Calculated properties

At the HSE06 level, trigonal CaMg₂N₂ in P-3m1, no. 164 shows a density of states effective mass of holes calculated with the HSE06 hybrid functional of 1.33 m0, a HSE06 hole complexity factor of 1.5, a smallest principal hole effective mass (HSE06) of 0.48 m0, a largest eigenvalue of the HSE06 hole effective mass tensor of 2.17 m0, a min[E_VB1(k) − E_VB2(k)] for the top two valence bands near the VBM (HSE06) of 0.01 eV and an assured HSE06 complexity factor for holes of 1.5.

According to HSE06 with spin-orbit coupling where it matters, at 300 K, Cd2Si2AsP3 in C2 has a density of states effective mass of holes calculated with the HSE06 hybrid functional of 0.40 m0.

At the HSE06 with spin-orbit coupling where it matters, at 300 K level, orthorhombic MgSn₂O₅ in Cmcm, no. 63 shows a density of states effective mass of holes calculated with the HSE06 hybrid functional of 4.44 m0.

At the HSE06 with spin-orbit coupling where it matters, at 300 K level, cubic AcAlO₃ in Pm-3m, no. 221 (carriers: holes) shows a density of states effective mass of holes calculated with the HSE06 hybrid functional of 2.41 m0.

At the HSE06 with spin-orbit coupling where it matters, at 300 K level, HgCdO2 in C2/m shows a density of states effective mass of holes calculated with the HSE06 hybrid functional of 2.76 m0.

According to HSE06 with spin-orbit coupling where it matters, at 300 K, cubic Ag₆SnWS₈ in F-43m, no. 216 has a density of states effective mass of holes calculated with the HSE06 hybrid functional of 4.65 m0.

At the HSE06 with spin-orbit coupling where it matters, at 300 K level, tetragonal ZnBeTe₂ in I-42d, no. 122 shows a density of states effective mass of holes calculated with the HSE06 hybrid functional of 0.70 m0.

According to HSE06 with spin-orbit coupling where it matters, at 300 K, monoclinic AgZnInSe₃ in Cm, no. 8 has a density of states effective mass of holes calculated with the HSE06 hybrid functional of 1.60 m0.

At the HSE06 with spin-orbit coupling where it matters, at 300 K level, tetragonal CuAlTe₂ in I-42d, no. 122 shows a density of states effective mass of holes calculated with the HSE06 hybrid functional of 0.54 m0.

According to HSE06 with spin-orbit coupling where it matters, at 300 K, orthorhombic AgAlSeS in I2₁2₁2₁, no. 24 has a density of states effective mass of holes calculated with the HSE06 hybrid functional of 1.71 m0.

According to HSE06, TeSe4 in Cc has a density of states effective mass of holes calculated with the HSE06 hybrid functional of 2.45 m0, a HSE06 hole complexity factor of 4.8, a smallest principal hole effective mass (HSE06) of 0.36 m0, a largest eigenvalue of the HSE06 hole effective mass tensor of 19.9 m0, a min[E_VB1(k) − E_VB2(k)] for the top two valence bands near the VBM (HSE06) of 0.27 eV and an assured HSE06 complexity factor for holes of 4.8.

According to HSE06 with spin-orbit coupling where it matters, at 300 K, tetragonal Cd₂OTe in I-42d, no. 122 has a density of states effective mass of holes calculated with the HSE06 hybrid functional of 2.92 m0.

According to HSE06 with spin-orbit coupling where it matters, at 300 K, chalcopyrite CdSiAs₂ in I-42d, no. 122 has a density of states effective mass of holes calculated with the HSE06 hybrid functional of 0.29 m0.

At the HSE06 with spin-orbit coupling where it matters, at 300 K level, trigonal RbPSe₃ in P3₁21, no. 152 shows a density of states effective mass of holes calculated with the HSE06 hybrid functional of 4.89 m0.

At the HSE06 with spin-orbit coupling where it matters, at 300 K level, rhombohedral ZnInAsSe in R3m, no. 160 shows a density of states effective mass of holes calculated with the HSE06 hybrid functional of 0.35 m0.

At the HSE06 with spin-orbit coupling where it matters, at 300 K level, monoclinic Zn₂As₂O₇ in C2/m, no. 12 shows a density of states effective mass of holes calculated with the HSE06 hybrid functional of 2.22 m0.

At the HSE06 with spin-orbit coupling where it matters, at 300 K level, glaserite-type Rb₃NaRu₂O₈ (remark: without spin-orbit coupling) shows a density of states effective mass of holes calculated with the HSE06 hybrid functional of 15.25 m0.

According to HSE06, rhombohedral PbGe₂I₆ in R-3m, no. 166 has a density of states effective mass of holes calculated with the HSE06 hybrid functional of 0.90 m0, a HSE06 hole complexity factor of 0.7, a smallest principal hole effective mass (HSE06) of 0.94 m0, a largest eigenvalue of the HSE06 hole effective mass tensor of 1.98 m0, a min[E_VB1(k) − E_VB2(k)] for the top two valence bands near the VBM (HSE06) of 0.20 eV and an assured HSE06 complexity factor for holes of 0.7.

At the HSE06 with spin-orbit coupling where it matters, at 300 K level, chalcopyrite BeSnAs2 in I-42d shows a density of states effective mass of holes calculated with the HSE06 hybrid functional of 0.29 m0.

According to HSE06 with spin-orbit coupling where it matters, at 300 K, AgInSeS in I212121 has a density of states effective mass of holes calculated with the HSE06 hybrid functional of 0.71 m0.

According to HSE06 with spin-orbit coupling where it matters, at 300 K, tetragonal MgCdSi₂P₄ in I-4, no. 82 has a density of states effective mass of holes calculated with the HSE06 hybrid functional of 0.58 m0.

At the HSE06 with spin-orbit coupling where it matters, at 300 K level, orthorhombic Sr₂PdO₃ in Immm, no. 71 shows a density of states effective mass of holes calculated with the HSE06 hybrid functional of 6.02 m0.

According to HSE06 with spin-orbit coupling where it matters, at 300 K, rhombohedral YOF has a density of states effective mass of holes calculated with the HSE06 hybrid functional of 8.44 m0.

According to HSE06 with spin-orbit coupling where it matters, at 300 K, tetragonal BiGa₂Se₄ in P4/nnc, no. 126 has a density of states effective mass of holes calculated with the HSE06 hybrid functional of 2.05 m0.